Computed values

[DFT (LDA)] AgCuSi (F-43m, #216) (remark: without LO-TO splitting): highest zone-center phonon frequency = 302 cm⁻¹
[DFT-PBEsol] Ta2BeCo3 (R-3m): elastic constant C33 = 426.7 GPa, elastic constant C44 = 84.46 GPa, Poisson's ratio (Hill average) = 0.302, longitudinal speed of sound in a polycrystal = 5.608 km/s, transverse speed of sound in a polycrystal = 2.986 km/s, elastic Debye temperature = 435.6 K
[r2SCAN+D3(BJ)-ATM] Zr6AgIn (Pm-3): computed band gap = 0.00 eV
[optPBE-vdW] ZrWTi2Si4 (Pm): density of states within about 0.2 eV of the Fermi level = 0.593 states/eV per atom
[DFT-r2SCAN] Ti4HfC4 (I4/m, #87): density of states within about 0.2 eV of the Fermi level = 0.267 states/eV per atom
[DFT (LDA)] Sc2ZrIn (P4/mmm, #123), (001) in-plane biaxial strain of +2% (remark: without LO-TO splitting): highest zone-center phonon frequency = 221 cm⁻¹
[MACE-MPA-0 (machine-learned potential)] MgHg3SeSTe2 (Pm, #6): bulk modulus = 38 GPa
[SevenNet-l3i5 (machine-learned potential)] Ti5Ta (P-1, #2): lowest optical phonon at the zone centre (negative if imaginary) = -44.14 cm⁻¹
[DFT-r2SCAN] Al5N2SbP2 (Cm): density of states within about 0.4 eV of the Fermi level = 0.092 states/eV per atom, highest zone-centre vibration of the computed cell = 688.4 cm⁻¹, energy of mixing from Al5N2P3 and Al5N2Sb3 in the Imm2 structure = 15.43 meV/atom
[mBEEF] BaSe2S (P-421m): hole mass (harmonic mean over directions) = 1.321 m_e
[DFT-r2SCAN] In2AlN2As (P3m1) (remark: without LO-TO splitting): highest zone-center phonon frequency = 731 cm⁻¹
[DFT-PBEsol] AuCu6Ge (P-6m2, #187): formation energy = -0.04 eV per atom